DFT results

MgZnSe$_{2}$ (magnesium zinc selenide) [R-3m, no. 166], uniaxial strain ε = -1.2% along [0001] by HSE06@PBE -> calculated band gap 1.16 eV
BaGaGeH [P3m1] by rSCAN -> calculated band gap 0.55 eV
B1 baria, pressure: 3 GPa by GW (G0W0 from PBEsol) -> calculated band gap 3.07 eV; vs measured: BaO (rocksalt, Fm-3m) at ambient pressure: band gap = 4.0 eV
B1 magnesium monoxide, pressure: 4.5 GPa by GW (G0W0 from PBE) -> calculated band gap 7.49 eV; vs measured: MgO (Fm-3m) at ambient pressure: band gap = 7.7 eV (direct, optical)
vanadium trialuminide [I4/mmm, no. 139], keeping the AgAl$_{3}$ lattice by AM05 -> calculated band gap 0.00 eV
rock-salt NaBr [Fm-3m], at 1 GPa by HSE06 -> calculated band gap 5.44 eV; vs measured: NaBr (Fm-3m) at ambient pressure: band gap = 7.7 eV (single crystal)
CaC2-I [I4/mmm], +3% uniaxial strain along [110] by GLLB-SC -> calculated band gap 3.30 eV
2H-stannic sulfide [P-3m1, no. 164] by PBE+D3(BJ) -> calculated band gap 1.20 eV; vs measured: band gap = 2.2 eV (CdI2 type, berndtite)